First-principles data

formula, system, method, remark, Bader charge of Hf (ground state) [e], "Bader charge of Hf (with the core hole, counting its charge) [e]"
a-HfO₂ with OH coverage of 6.7 nm⁻², "surface Hf atom (bonded to 6 O, and to N of the adsorbate; 3.2 Å below the adsorbate-free surface's top heavy atom) beside intact adsorbed tBuNH2, at a coverage of 0.84/nm²", r2SCAN on r2SCAN+rVV10 geometries, "one small patch, and a learned potential made the glass", 2.62, 2.76